ZrTiO4 (Pmn21), (100) surface, 5.8 Å film | PBEsol | mean distance to the nearest neighbour: 1.838 Å | distance between the film's outermost nuclei: 5.121 Å | shortest distance between two atoms: 1.800 Å
ordered In₀.₅Ga₀.₅S (P3̄m1), ultrathin sheet, 2 layers | HSE06@PBE | theoretical band gap: 2.40 eV
NaTaO₃ (R3̄) | PBE (remark: doubtful) | hole mass (harmonic mean over directions): 2.502 m_e
CuS2 (Pa-3), (001) surface, 11.4 Å film | r²SCAN | density of states within about 0.2 eV of the Fermi level: 0.501 states/eV per atom
ordered NiGe₀.₅Si₀.₅, (001)-oriented slab, about 12 Å thick (on the ordered crystal's own axes) | PBEsol | work function: 4.52 eV
CdPbSSe (I4̄m2) | r²SCAN | density: 7.136 g/cm³ | mean distance to the nearest neighbour: 2.748 Å | lattice constant a: 5.937 Å | lattice constant c: 11.37 Å | mean distance from Pb to its 6 nearest neighbours: 2.987 Å | mean distance from Cd to its 6 nearest neighbours: 2.873 Å
ordered Sn₀.₂₅Ge₀.₇₅ (R3m) | PBE | lattice constant a: 4.241 Å | lattice constant c: 20.81 Å
PtCu₃ (P2/m), (100) slab, 12.6 Å film | MACE-MPA-0 (machine-learned potential) | surface energy: 1.70 J/m2
α-quartz SiO₂ (P3₂21) | GW (G0W0@PBEsol) | theoretical band gap: 8.71 eV; vs experiment: band gap = 9.0 eV (quartz, approximate)
Ga2AlP3 (I-4m2), (100) surface, 7.7 Å film | PBEsol | mean distance to the nearest neighbour: 2.332 Å | distance between the film's outermost nuclei: 6.246 Å | shortest distance between two atoms: 2.317 Å
trigonal LiNbO₃ | PBEsol | lattice constant a: 5.127 Å | lattice constant c: 13.81 Å | density: 4.684 g/cm³ | mean distance to the nearest neighbour: 1.915 Å | shortest distance between two atoms: 1.882 Å; vs experiment: a = 5.15, c = 13.864 Å (single crystal, congruent composition, Li/Nb = 0.944), density = 4.7 g/cm³ (point group 3m, single crystal)
AlCu (R3̄m), (101̄0) slab, 4.8 Å film | PET-OMat-S (machine-learned potential) | surface energy: 1.06 J/m2
ScGa₃Al₄N₈ (R3̄m) | PET-OMat-S (machine-learned potential) | bulk modulus: 213 GPa
ordered Ga₀.₅Al₁.₅O₃ (R3), Pb-for-Ga substitution, 1 in 4 | PBE | lattice constant a: 4.941 Å | lattice constant c: 13.33 Å | mean distance from the doped site to its 6 nearest neighbours: 2.290 Å | change in volume per atom: 3.544 %
CsI₃ (Pnma), (010) slab, 10.2 Å film | r²SCAN+rVV10 | electron affinity: 3.78 eV
YMn₆Sn₃SiGe₂ (P6̄m2) | PBE | energy of formation: -0.24 eV/atom
ordered Sn₀.₂₅Si₀.₇₅O₂ (C2/m) | PBE | mean distance from Si to its 6 nearest neighbours: 1.821 Å
PtZnO₂ (P4/nmm) | HSE06@PBE | theoretical band gap: 2.15 eV
BaScGeH (P6̄m2), La-for-Ba substitution, 1 in 8 | MACE-MPA-0 (machine-learned potential) | substitution energy: -0.49 eV
Ti3W3C5 (Cm), neutral Ti vacancy (site 1 of 2), 33-atom cell, from the pure elements | SevenNet-0 (machine-learned potential) | defect formation energy: 4.96 eV
SrH₂ (Fm3̄m), (110) slab, 8.3 Å film | r²SCAN | electron affinity: 1.55 eV
TiSn₃S₄Te₂Se₂ (C2/m) | r²SCAN | volume: 26.4 Å³/atom
ZrWCS (P-6m2), Br substituting for S (next to 6 Zr), 1 in 8 | PBEsol | lattice constant a: 3.306 Å | lattice constant c: 11.77 Å | mean distance from the doped site to its 6 nearest neighbours: 2.761 Å | change in volume per atom: 1.149 %
ordered PdTe₁.₂₅Se₀.₇₅ (R3) | PET-OMAD-S (machine-learned potential) | volume: 22.1 Å³/atom
In₅Sb₄Bi (R3m) | SevenNet-l3i5 (machine-learned potential) | elastic constant C44: 10.50 GPa
MgCdSSe (R3m), (112̄0) slab, 8.3 Å film | WC | electron affinity: 3.84 eV
1T-SnSSe, ultrathin sheet, 5 layers | HSE06@PBE (remark: doubtful) | ionization energy: 5.72 eV
ScGaGeSiO₇ (P1) | PBEsol | static permittivity: 11.3
ZrMo₃Te₈ (Pm), In-for-Mo substitution (site 2 of 3), 1 in 6 | MACE-MPA-0 (machine-learned potential) (remark: doubtful: it includes the strain energy of another functional's geometry) | substitution energy: 1.25 eV
Pb₃CdS₄ (R3̄m) | PBE (remark: without LO-TO splitting) | top optical phonon: 234 cm-1
hcp Lu, (0001) slab, 5.5 Å film | PBE | surface energy: 1.09 J/m2
B1 SnC, (001) slab, 11.9 Å film | PBEsol | surface energy: 0.83 J/m2